Computed values

At the transition-state theory on HSE06-D3(BJ)//r²SCAN+rVV10 level, the reaction SiH3CH3(g) → SiH3* + CH3* (dissociative adsorption; the two halves go to the two atoms of one dimer) at whichever two nearby dimer atoms give the lowest path (bare Si and bare Si) on clean Si(001)-2×1 (2.36 nm² cell) (remark: r2SCAN+rVV10 missed its lab check on barriers) shows a log10 of the rate constant of crossing the barrier in s⁻¹ (from the adsorbed state, 800 °C) of 6.1 and a log10 of the rate constant of crossing the barrier in s⁻¹ (from the adsorbed state, 1000 °C) of 7.0.
At the transition-state theory on RPBE//r²SCAN+rVV10 level, the reaction OH* + MeSO3H → O3SMe* + H2O (surface group's replacement) on OH-terminated amorphous SiO2 (4.1 OH/nm²) (slab model with a 1.45 nm² lateral cell) (remark: not checked against measurements; one patch of a glass that a learned potential made) shows a log10 of the rate constant of crossing the barrier in s⁻¹ (from the adsorbed state, 400 °C) of 2.2.